First-principles data

WC gives CaCu$_{2}$Pt$_{3}$ (Cmmm) (remark: doubtful: it includes the strain energy of another functional's geometry) a mixing energy relative to CaCu$_{5}$ and CaPt$_{5}$ in the P6/mmm structure of -84.12 meV/atom.